Computed values

GGA-PBEsol run on hydrogen at a Σ5 coincidence-site-lattice symmetric tilt boundary in fcc Rh, (210) plane and [001] tilt axis, 1.24 solutes per nm² of boundary (remark: the same calculation in r2SCAN missed its lab check) finished: lowest segregation energy E_seg,min with respect to the most stable solute site in bulk Rh (negative if bound) = -0.47 eV
r²SCAN run on O diffusion along the coherent interface of Rh(111) with Ru(0001), coincidence lattice with 1:1 surface cells, θ = 0°, ε(Ru) = -0.6%, -0.6% (remark: this method missed its lab check; an idealized interface) finished: segregation energy relative to the most stable site in bulk Rh (negative = favourable) = -0.22 eV
GGA-PBEsol run on H diffusion along the Rh(111)/N-terminated TiN(111) coincidence interface, 16:13 lattice match, 13.9° rotation, strains of -0.4% and -0.4% in TiN (remark: the same calculation in r2SCAN missed its lab check; an idealized interface) finished: segregation energy relative to the most stable site in bulk Rh (negative = favourable) = -0.01 eV